Simulation summary

We ran HSE06 hybrid DFT on alpha-MoTe2 (uniaxial strain ε = -0.5% along [11-20]) and found that its calculated Eg is 1.21 eV. Experiment gives unstrained MoTe2 (2H, P63/mmc) a band gap of 1.0 eV.